{"formula": "clean tungsten (110) versus OH-terminated amorphous HfO2 (6.7 OH/nm²)", "case": "initial uptake of WF6 with no inhibitor, gas-phase precursor at a pressure of 10 Pa", "xc": "transition-state theory on rev-vdW-DF2//r²SCAN+rVV10 (no better than guessing on published processes)", "remark": "this method missed its lab check on sticking probabilities; first steps on ideal surfaces, not a film's selectivity; one patch of a glass that a learned potential made; this approach missed its lab check on selectivity; uptake on HfO2 may be too high", "log10 of the W(110)/HfO2 uptake rate ratio at 250 °C": 0.0, "log10 of the W(110)/HfO2 uptake rate ratio at 400 °C": 0.0, "log10 of the W(110)/HfO2 uptake rate ratio at 550 °C": 0.0}